With optB88-vdW//r2SCAN+rVV10, we obtain for the reaction [C3H8N]* + HfCp(NMe2)3 → NMe2* + [C3H8N]Hf(C5H5)(NMe2)2* (HfCp(NMe2)3 = (cyclopentadienyl)tris(dimethylamido)hafnium) at a full inhibitor layer of trimethylamine (bound by NMe3 → C3H8N* + ½ H2; 3.2 per nm²), less one molecule per cell, on bare Ru(0001) surface (1.57 nm² cell) (remark: not checked against measurements; an unconfirmed saddle) an E$_{TS}$ relative to the separated reactants of 0.78 eV and an E$_{a}$ from the adsorbed state of 1.97 eV.
Calculations on the reaction O-[C8H11O2Si]* + Hf(NMe2)4 → O-Hf(NMe2)3* + [C8H11O2Si]NMe2* (Hf(NMe2)4 = tetrakis(dimethylamido)hafnium) at a full inhibitor layer of trimethoxy(phenyl)silane (bound by SiPh(OMe)3 + H* → SiC8H11O2* + CH4O; 2.5 per nm²), less one molecule per cell, on amorphous HfO$_{2}$ surface with an OH density of 6.7 nm⁻² (1.19 nm² cell) with r2SCAN+rVV10 (remark: not checked against measurements; an unconfirmed saddle; one patch of a glass that a learned potential made; the reference layer relaxed to a lower form) yield an E$_{TS}$ relative to the separated reactants of 0.29 eV and an E$_{a}$ from the adsorbed state of 1.26 eV.